Task: estimate the rev-vdW-DF2 result for rhombohedral Si$_{2}$O$_{3}$H$_{2}$ (space group R$\bar{3}$) (+2.4% uniaxial strain along [0001], other dimensions held).
Answer: ΔE vs. the undeformed cell 0.056 meV/atom and uniaxial normal stress (compression negative) 0.390 GPa

Q: What does PBEsol give for orthorhombic Ag-Cu-Sn compound AgCu$_{5}$Sn$_{2}$ (space group Pmm2) (-0.8% biaxial strain in the (001) plane) (remark: doubtful: the k-mesh, or the interpolation on it, may be too coarse)?
A: The ΔE vs. the undeformed cell is 0.937 meV/atom.

Task: estimate the LDA result for rhombohedral Al$_{2}$NP (space group R3m) (-1.5% biaxial strain in the (0001) plane).
Answer: ΔE vs. the undeformed cell 4.732 meV/atom and half-trace of the in-plane stress tensor (compression negative) -3.582 GPa

Q: What does r2SCAN+rVV10 give for tetragonal barium lead tin oxide (BaPbSn$_{2}$O$_{6}$) (space group P4/mmm) (-0.8% uniaxial strain along [110])?
A: The ΔE vs. the undeformed cell is 0.759 meV/atom and the uniaxial normal stress (compression negative) is -2.050 GPa.

Q: What does PBEsol give for monoclinic ordered Zr$_{0.5}$Ti$_{0.5}$O$_{2}$ (space group Cm) (+0.8% uniaxial strain along [010])?
A: The ΔE vs. the undeformed cell is 0.434 meV/atom and the uniaxial normal stress (compression negative) is 1.501 GPa.

Task: estimate the PBE result for ScAlO3 (space group R32) (-2% biaxial strain in the (0001) plane).
Answer: ΔE vs. the undeformed cell 11.71 meV/atom and half-trace of the in-plane stress tensor (compression negative) -8.890 GPa

Task: estimate the EAM (force field) result for orthorhombic Fe-Co-Pt-Ni compound FeCoPtNi (space group Pmmm) (-0.8% biaxial strain in the (010) plane).
Answer: ΔE vs. the undeformed cell 0.624 meV/atom and half-trace of the in-plane stress tensor (compression negative) -1.089 GPa

Q: What does PBE+D3 give for cubic cesium lithium bismuth bromide (Cs$_{2}$LiBiBr$_{6}$) (space group Fm$\bar{3}$m) (-1% uniaxial strain along [111])?
A: The ΔE vs. the undeformed cell is 0.355 meV/atom and the uniaxial normal stress (compression negative) is -0.320 GPa.

Q: What does MACE-MPA-0 (machine-learned potential) give for HfZrNb2O8 (space group Pm) (+1.5% uniaxial strain along [001])?
A: The ΔE vs. the undeformed cell is 0.773 meV/atom and the uniaxial normal stress (compression negative) is 1.459 GPa.

Q: What does PBEsol give for a nanosheet of molybdenum selenide (MoSe$_{2}$) (-1% biaxial strain in its plane)?
A: The ΔE vs. the undeformed cell is 3.038 meV/atom and the average in-plane stress σ$_{2D}$ (+ tensile, − compressive) is -1.507 N/m.

Q: What does PBEsol give for a nanosheet of ordered W$_{0.5}$Mo$_{0.5}$S$_{2}$ (+1.6% uniaxial strain along a shortest lattice vector)?
A: The ΔE vs. the undeformed cell is 3.057 meV/atom and the uniaxial stress (tension positive) is 2.103 N/m.

Q: What does rigid-ion Morse (force field) give for trigonal ordered Ge$_{0.25}$Si$_{0.75}$O$_{2}$ (space group P3) (+2% biaxial strain in the (10-10) plane)?
A: The ΔE vs. the undeformed cell is 8.118 meV/atom and the half-trace of the in-plane stress tensor (compression negative) is 3.664 GPa.

Task: estimate the PET-OMat-S+D3(BJ) (machine-learned potential) result for CuAlCl2Br2 (space group Cm) (-1% uniaxial strain along [010]).
Answer: ΔE vs. the undeformed cell 0.516 meV/atom and uniaxial normal stress (compression negative) -0.728 GPa

Task: estimate the PBE result for triclinic TiGeSi$_{2}$N$_{4}$O$_{2}$ (space group P1) (-1% uniaxial strain along [010]).
Answer: ΔE vs. the undeformed cell 0.650 meV/atom and uniaxial normal stress (compression negative) -1.459 GPa

Task: estimate the CHGNet 0.3.0 (machine-learned potential) result for cubic BN (+3% uniaxial strain along [111], other dimensions held).
Answer: ΔE vs. the undeformed cell 10.84 meV/atom and uniaxial normal stress (compression negative) 19.69 GPa

Task: estimate the PW91 result for tetragonal sodium lithium copper selenide (NaLiCu$_{2}$Se$_{2}$) (space group P4mm) (+3% uniaxial strain along [001]).
Answer: ΔE vs. the undeformed cell 0.745 meV/atom and uniaxial normal stress (compression negative) 0.519 GPa